With DFT-PBEsol, we obtain for Ca2ScPO6 in I4/m an enthalpy of formation of -3.0 eV atom⁻¹.
Calculations on HfNbC2 in C2/c with PET-OMat-S (machine-learned potential) yield an enthalpy of formation of -0.8 eV atom⁻¹.
With MACE-MPA-0 (machine-learned potential), we obtain for NaAgHgO2 in I4mm an enthalpy of formation of -0.7 eV atom⁻¹.
Calculations on Y2ZnO4 in R3m with MACE-MPA-0 (machine-learned potential) yield an enthalpy of formation of -3.0 eV atom⁻¹.
With WC, we obtain for Ta4GeC3 in P-43m an enthalpy of formation of 0.1 eV atom⁻¹.
With PBE+D3(BJ), we obtain for MnPbF6 in P4/mmm an enthalpy of formation of -2.1 eV atom⁻¹.
With DFT-PBE, we obtain for Al6As5Sb in Cm (remark: doubtful: it includes the strain energy of another functional's geometry) an enthalpy of formation of -0.4 eV atom⁻¹.
Calculations on InGa2As2Sb in P3m1 with PBE+D3 (remark: doubtful: it includes the strain energy of another functional's geometry) yield an enthalpy of formation of -0.2 eV atom⁻¹.
Calculations on CaZnF2I2 in R-3m with DFT-PBE yield an enthalpy of formation of -1.7 eV atom⁻¹.
Calculations on LiScCo4Se8 in F-43m with DFT-PBEsol yield an enthalpy of formation of -0.6 eV atom⁻¹.
Calculations on NaAgS in I4/mmm with WC (remark: doubtful: it includes the strain energy of another functional's geometry) yield an enthalpy of formation of -0.6 eV atom⁻¹.
With DFT (r2SCAN), we obtain for Al3P2As in Imm2 an enthalpy of formation of -0.7 eV atom⁻¹.
With MACE-MPA-0 (machine-learned potential), we obtain for TiSiC2 in P3m1 an enthalpy of formation of -0.1 eV atom⁻¹.
Calculations on K2OsCl4Br2 in Imm2 with revTPSS (remark: doubtful: it includes the strain energy of another functional's geometry) yield an enthalpy of formation of -1.1 eV atom⁻¹.
With DFT-PBEsol, we obtain for Mg6CuO7 in R-3m an enthalpy of formation of -2.4 eV atom⁻¹.
With PET-OMat-S (machine-learned potential), we obtain for GaB4P5 in Cm an enthalpy of formation of -0.3 eV atom⁻¹.
Calculations on ZrSiN2O in Cm with DFT-PBE yield an enthalpy of formation of -1.7 eV atom⁻¹.
Calculations on Pb3HfTi2O9 in Cm with DFT (LDA) (remark: doubtful: it includes the strain energy of another functional's geometry) yield an enthalpy of formation of -2.7 eV atom⁻¹.
With PBE+D3, we obtain for MgCdZn2O4 in P3m1 (remark: doubtful: it includes the strain energy of another functional's geometry) an enthalpy of formation of -1.6 eV atom⁻¹.
Calculations on PbCaZr2O6 in P4/mmm with DFT (r2SCAN) yield an enthalpy of formation of -3.0 eV atom⁻¹.
With PET-OMAD-S (machine-learned potential), we obtain for SnC in P63mc an enthalpy of formation of 0.8 eV atom⁻¹.
Calculations on Ag2CrSnO5 in P1 with PBE+U yield an enthalpy of formation of -1.3 eV atom⁻¹.
Calculations on ZnTe in P6_3mc (started as P63mc (form 2)) with DFT-PBEsol yield an enthalpy of formation of -0.4 eV atom⁻¹. Experiment gives ZnTe (F-43m) a formation enthalpy of -30 kcal/mol, or -0.65 eV/atom (298 K).
With PBE+D3(BJ), we obtain for WMoSe2Te2 in P2_1/m an enthalpy of formation of -0.4 eV atom⁻¹.
Calculations on MoReS3Se in P3m1 with rSCAN (remark: doubtful: it includes the strain energy of another functional's geometry) yield an enthalpy of formation of -0.6 eV atom⁻¹.
Calculations on Sr2SnPbO6 in P4/mmm with DFT-PBE yield an enthalpy of formation of -1.9 eV atom⁻¹.
Calculations on SrSn2 in P6/mmm with PBEsol+D3(BJ) yield an enthalpy of formation of -0.5 eV atom⁻¹.
Calculations on Y4PTe3 in Pm-3m with SevenNet-l3i5 (machine-learned potential) yield an enthalpy of formation of -1.4 eV atom⁻¹.
With DFT (LDA), we obtain for CSi13 in R3 an enthalpy of formation of 0.1 eV atom⁻¹.
Calculations on FeCrB7C in Pm with DFT (r2SCAN) (remark: doubtful: it includes the strain energy of another functional's geometry) yield an enthalpy of formation of 0.0 eV atom⁻¹.
Calculations on PbCdSe2 in R3m with revPBE yield an enthalpy of formation of -0.5 eV atom⁻¹.
Calculations on InB4Sb5 in Cm with PET-OMat-S (machine-learned potential) yield an enthalpy of formation of 0.4 eV atom⁻¹.